DFT-PBE predicts that Sn$_{2}$GeSi (R3m, No. 160) (+2.4% uniaxial strain along [11-20], other dimensions held) has a DOS within ~0.2 eV of E$_{F}$ of 0.191 states/eV per atom, a mean Fermi velocity ⟨v$_{F}$⟩ of 4.862 10⁵ m/s, a strain energy per atom of 3.360 meV per atom and a uniaxial stress σ (positive in tension) of 1.679 GPa.
DFT-PBEsol predicts that Ca$_{2}$BiTaO$_{6}$ (P4/mmm, No. 123) has a DOS within ~0.2 eV of E$_{F}$ of 0.097 states/eV per atom.
DFT (LDA) predicts that gamma-TiAl (P4/mmm) has a DOS within ~0.2 eV of E$_{F}$ of 0.854 states/eV per atom, a mean Fermi velocity ⟨v$_{F}$⟩ of 3.862 10⁵ m/s and an energy per atom referenced to the P$\bar{6}$m2 structure of -175.1 meV per atom.
DFT-PBE gives MgAgSb (F$\bar{4}$3m, No. 216) (-1.2% biaxial strain in the (001) plane) a DOS within ~0.2 eV of E$_{F}$ of 0.161 states/eV per atom and a mean Fermi velocity ⟨v$_{F}$⟩ of 7.075 10⁵ m/s.
TPSS gives NaGe$_{2}$ (P$\bar{3}$m1, No. 164) (on the lattice of SrGe2) a DOS within ~0.2 eV of E$_{F}$ of 0.454 states/eV per atom and a mean Fermi velocity ⟨v$_{F}$⟩ of 5.074 10⁵ m/s.
DFT-PBE predicts that CdGeAs$_{4}$P$_{2}$ (P$\bar{6}$m2, No. 187) (at 6 GPa) has a DOS within ~0.2 eV of E$_{F}$ of 0.325 states/eV per atom.
DFT (LDA) predicts that 1T-TiSe$_{2}$ (at 2 GPa) has a DOS within ~0.2 eV of E$_{F}$ of 0.328 states/eV per atom and a mean Fermi velocity ⟨v$_{F}$⟩ of 4.706 10⁵ m/s.
DFT-PBEsol predicts that L10 TiGa (P4/mmm) (+2.4% biaxial strain in the (001) plane) has a DOS within ~0.2 eV of E$_{F}$ of 0.753 states/eV per atom, a mean Fermi velocity ⟨v$_{F}$⟩ of 4.095 10⁵ m/s and a strain energy per atom of 9.607 meV per atom.
DFT-r2SCAN gives Ni$_{6}$GaSn (P$\bar{6}$m2, No. 187) (remark: doubtful) a DOS within ~0.2 eV of E$_{F}$ of 0.802 states/eV per atom.
DFT-PBEsol gives Sc$_{2}$Nb$_{2}$AuCu (Cm, No. 8) (remark: doubtful: the average over energy may be far from the value at the Fermi level itself, and can even change the other way) a DOS within ~0.2 eV of E$_{F}$ of 0.639 states/eV per atom.
DFT-PBEsol gives NbW$_{2}$Mo (Pmmm, No. 47) a DOS within ~0.2 eV of E$_{F}$ of 0.418 states/eV per atom and a mean Fermi velocity ⟨v$_{F}$⟩ of 7.674 10⁵ m/s.
PW91 predicts that NiPdGeSi (Pmn2$_{1}$, No. 31) has a DOS within ~0.2 eV of E$_{F}$ of 0.297 states/eV per atom.
DFT-r2SCAN predicts that BiGaN2 (P4/mmm) has a DOS within ~0.2 eV of E$_{F}$ of 0.227 states/eV per atom and a mean Fermi velocity ⟨v$_{F}$⟩ of 8.435 10⁵ m/s.
DFT (LDA) gives HfZrMo2N4 (Pmm2) a DOS within ~0.2 eV of E$_{F}$ of 0.322 states/eV per atom.
DFT-r2SCAN predicts that Co2Ni2GeSi3 (Pm) (-1.5% biaxial strain in the (001) plane) has a DOS within ~0.2 eV of E$_{F}$ of 0.344 states/eV per atom.
DFT-PBE predicts that Au5Bi (R32) (+1.6% uniaxial strain along [1-100], other dimensions held) has a DOS within ~0.2 eV of E$_{F}$ of 0.260 states/eV per atom, a strain energy per atom of 1.390 meV per atom and a uniaxial stress σ (positive in tension) of 1.377 GPa.